Simulation summary

BaHg2O2 (No. 12) | r2SCAN+rVV10 | calculated minimum direct energy gap 2.46 eV
NaSr3BiO6 (No. 167) | r2SCAN, of the electrons alone, at long wavelengths | optical refractive index 1.921 | birefringence Δn 0.036
Co2TcO6 (No. 162) | DFT (r2SCAN) (remark: the magnetic order is undecided) | total magnetic moment per atom 0.11 μ_B/atom
Be4Si2O7(OH)2 (No. 36) | r2SCAN+rVV10 | formation energy per atom -2.71 eV atom⁻¹
MnCoRuGe (No. 216) | DFT (r2SCAN) | mean atomic volume 12.8 Å^3/atom
Ca2PtSiI (R3m), wavelength: 633, thickness: 10 | r2SCAN, from the optical spectrum | intraband plasma frequency 3.50 eV
InAlCl6 (C2) | r2SCAN+rVV10 | mean atomic volume 24.2 Å^3/atom
antiperovskite Mn3RhN | DFT (r2SCAN) | current spin polarization 0.0 % | lowest intraband plasma frequency over all polarization directions 3.30 eV | ω_p (maximum over directions) 3.30 eV | ρ_0λ 17.4 10⁻¹⁶ Ω m² | ρ_0λ along the optimal transport axis 17.4 10⁻¹⁶ Ω m² | resistivity × electron MFP, worst axis 17.4 10⁻¹⁶ Ω m²